When CuCs2AsI6 in Fm-3m is calculated with SevenNet-0 (machine-learned potential), the lowest optical-branch frequency at the BZ center (negative for an imaginary mode) is -68.17 cm⁻¹.
When BAlAsBi in P3m1 is calculated with PBE, the lowest optical-branch frequency at the BZ center (negative for an imaginary mode) is 59.19 cm⁻¹.
When tetragonal perovskite barium titanate (under uniaxial strain of -1% in the [100] direction) is calculated with SevenNet-l3i5 (machine-learned potential), the lowest optical-branch frequency at the BZ center (negative for an imaginary mode) is -165.2 cm⁻¹.
When TaInN2F2 in P-4m2 is calculated with SevenNet-0 (machine-learned potential), the lowest optical-branch frequency at the BZ center (negative for an imaginary mode) is -69.22 cm⁻¹.
When In4P3Sb in Amm2 is calculated with SevenNet-l3i5 (machine-learned potential), the lowest optical-branch frequency at the BZ center (negative for an imaginary mode) is 42.61 cm⁻¹.
We ran PET-OMat-S (machine-learned potential) on Ga2Fe3Mn3 in C2/m and found that its lowest optical-branch frequency at the BZ center (negative for an imaginary mode) is 113.5 cm⁻¹.
When Ni2Fe2N in P4/mmm is calculated with MACE-MPA-0 (machine-learned potential), the lowest optical-branch frequency at the BZ center (negative for an imaginary mode) is 95.93 cm⁻¹.
We ran PBEsol on Cd3Pd in Pm-3m (under uniaxial strain of +3% in the [001] direction) and found that its lowest optical-branch frequency at the BZ center (negative for an imaginary mode) is 88.30 cm⁻¹.
We ran PET-OMat-S (machine-learned potential) on Li6NCl3 in I4/m and found that its lowest optical-branch frequency at the BZ center (negative for an imaginary mode) is -136.7 cm⁻¹.
When a nanosheet of tin selenide is calculated with RPBE, the lowest optical-branch frequency at the BZ center (negative for an imaginary mode) is 39.27 cm⁻¹.
When GeSiO4 in F-43m (on the lattice of ZrSiO4) is calculated with PBE, the lowest optical-branch frequency at the BZ center (negative for an imaginary mode) is 153.7 cm⁻¹ and the birefringence Δn (n_e − n_o) is 0.000.
We ran PET-OMAD-S (machine-learned potential) on SnPb4Se5 in I4/mmm and found that its lowest optical-branch frequency at the BZ center (negative for an imaginary mode) is -34.21 cm⁻¹.
We ran PET-MAD-S 1.6 (machine-learned potential) on KTe2Se6 in R-3m and found that its lowest optical-branch frequency at the BZ center (negative for an imaginary mode) is -58.53 cm⁻¹.
When hcp ruthenium in P63/mmc (biaxially strained by +2.25% in the (0001) plane, cell otherwise fixed) is calculated with EAM (force field), the lowest optical-branch frequency at the BZ center (negative for an imaginary mode) is 192.8 cm⁻¹.
When CdHgS2 in P3m1 (-2% uniaxial strain along [0001]) is calculated with PBEsol, the lowest optical-branch frequency at the BZ center (negative for an imaginary mode) is 31.00 cm⁻¹.
We ran LDA on ZrHf in P-6m2 ((0001) in-plane biaxial strain of -1%) and found that its lowest optical-branch frequency at the BZ center (negative for an imaginary mode) is 69.70 cm⁻¹.
We ran MACE-MPA-0 (machine-learned potential) on Y2AlCoO6 in P-6m2 (remark: not the ground state) and found that its lowest optical-branch frequency at the BZ center (negative for an imaginary mode) is 79.34 cm⁻¹.
When marcasite-type ruthenium diantimonide (biaxially strained by +1.5% in the (100) plane, cell otherwise fixed) is calculated with PBE, the lowest optical-branch frequency at the BZ center (negative for an imaginary mode) is 84.97 cm⁻¹.
We ran rigid-ion Morse (force field) on anatase (titanium dioxide) (+1.5% shear deformation between [100] and [001]) and found that its lowest optical-branch frequency at the BZ center (negative for an imaginary mode) is 258.1 cm⁻¹.
When α-Zr in P63/mmc (-1.5% biaxial strain in the (10-10) plane) is calculated with EAM (force field), the lowest optical-branch frequency at the BZ center (negative for an imaginary mode) is 82.63 cm⁻¹.
We ran MACE-MPA-0 (machine-learned potential) on Bi3Fe3S8 in R-3m and found that its lowest optical-branch frequency at the BZ center (negative for an imaginary mode) is 32.00 cm⁻¹.
We ran PET-MAD-S 1.6 (machine-learned potential) on Ti3ZrSi4 in Pm and found that its lowest optical-branch frequency at the BZ center (negative for an imaginary mode) is 157.2 cm⁻¹.
When hexagonal-diamond germanium in P63/mmc (under uniaxial strain of +1.6% in the [11-20] direction) is calculated with PBEsol, the lowest optical-branch frequency at the BZ center (negative for an imaginary mode) is 47.24 cm⁻¹.
When SnAl2SrO6 in P4/mmm is calculated with SevenNet-l3i5 (machine-learned potential), the lowest optical-branch frequency at the BZ center (negative for an imaginary mode) is -229.5 cm⁻¹.
We ran PBE on BaSrOS in R3m and found that its lowest optical-branch frequency at the BZ center (negative for an imaginary mode) is 74.76 cm⁻¹, its orientationally averaged electronic relative permittivity ε_r,∞ is 4.628, its static refractive index n(0) averaged over directions is 2.151 and its birefringence Δn (n_e − n_o) is 0.002.
When Pb4TeSe3 in Pm-3m (under uniaxial strain of -1.2% in the [111] direction) is calculated with PET-MAD-S 1.6 (machine-learned potential), the lowest optical-branch frequency at the BZ center (negative for an imaginary mode) is -35.97 cm⁻¹.
When GeSi2 in P-3m1 ((0001) in-plane biaxial strain of -1%) is calculated with LDA, the lowest optical-branch frequency at the BZ center (negative for an imaginary mode) is 74.39 cm⁻¹.
We ran GFN1-xTB (tight binding) on delta-titanium nitride ((001) in-plane biaxial strain of +3.6%) and found that its lowest optical-branch frequency at the BZ center (negative for an imaginary mode) is 198.5 cm⁻¹.
We ran r2SCAN on ZnAu in Fd-3m (cell parameters taken from LiZn) and found that its lowest optical-branch frequency at the BZ center (negative for an imaginary mode) is 140.7 cm⁻¹.
We ran r2SCAN on hexagonal nickel selenide (P = 7.5 GPa) and found that its lowest optical-branch frequency at the BZ center (negative for an imaginary mode) is 119.4 cm⁻¹.
When PdPt3GeSi in Pmma is calculated with MACE-MPA-0 (machine-learned potential), the lowest optical-branch frequency at the BZ center (negative for an imaginary mode) is -99.47 cm⁻¹.
We ran PBEsol on SnInLi2 in Fm-3m (P = 2 GPa) and found that its lowest optical-branch frequency at the BZ center (negative for an imaginary mode) is 89.18 cm⁻¹.